cubic Zr$_3$SnO$_8$ (space group P-43m) was studied in AM05, where its formation energy equals -3.00 eV per atom.

Within SOGGA, cubic ScTiRu$_6$B (space group F-43m) is found to have a formation energy of -0.23 eV per atom.